Formula & Case & Functional & Remark & Mean polar displacement of Mg along a [Å] & Mean polar displacement of Mg along b [Å] & Mean polar displacement of Mg along c [Å] & Ionic polarization from formal charges [μC/cm²] \\
\hline
Be-doped rock-salt MgO (4 Be replacing Mg in 16 formula units) & one quasi-random cell, (111) film clamped to the lattice of TiN, space group P1, pseudocubic axes a ≤ b ≤ c & DFT-PBEsol & not checked against measurements; for one orientation of the dopants; includes local shifts around the defects & 0.048 & 0.053 & 0.075 & 51.6 \\
Be-doped rock-salt MgO (2 Be replacing Mg in 16 formula units) & one quasirandom supercell, relaxed to zero stress, Cm, pseudocubic axes chosen so that a ≤ b ≤ c & DFT (LDA) & not checked against measurements; includes local shifts around the defects & 0.025 & 0.025 & 0.010 & 18.8 \\
rock-salt MgO with 1 Be for Mg in 16 formula units & (001) film clamped to the lattice of VN, space group Cm, pseudocubic axes a ≤ b & DFT (LDA) & not checked against measurements; includes local shifts around the defects & 0.009 & 0.009 & 0.020 & 8.6 \\
Ca-doped rock-salt MgO (4 Ca replacing Mg in 16 formula units) & stress-free P1 structure, one SQS configuration, axes of the pseudocubic cell with a ≤ b ≤ c & r²SCAN+rVV10 & not checked against measurements; includes local shifts around the defects & 0.000 & 0.001 & 0.001 & 0.1 \\
a (001) superlattice of rock-salt MgO and BeO & 4 and 2 cation planes in turn, stress-free, space group Pmn21, pseudocubic axes a ≤ b & r²SCAN+rVV10 & not checked against measurements; the rock-salt cell is probably only metastable & 0.114 & 0.114 & 0.000 & 53.9 \\
rock-salt MgO with 1 Be for Mg in 16 formula units & (001) film at +2% biaxial strain, space group Cm, pseudocubic axes a ≤ b & r²SCAN+rVV10 & not checked against measurements; includes local shifts around the defects & 0.022 & 0.022 & 0.015 & 12.4 \\
rock-salt MgO with 4 Be for Mg in 16 formula units & one quasi-random cell, (001) film at 0% biaxial strain, space group P1, pseudocubic axes a ≤ b & DFT-PBEsol & not checked against measurements; includes local shifts around the defects & 0.046 & 0.051 & 0.074 & 50.6 \\